Calculated properties

According to PBE, N at the O position (N_O) (site 2 of 4) in Ba2SrZr2SnO9 in Cmmm, No. 65 (1 out of 18) has a substitution energy E_sub of 5.2 eV.

According to r2SCAN, a (001)-oriented rutile-type magnesium hydride surface (12.0 Å thick film) has an ionization potential of 5.7 eV.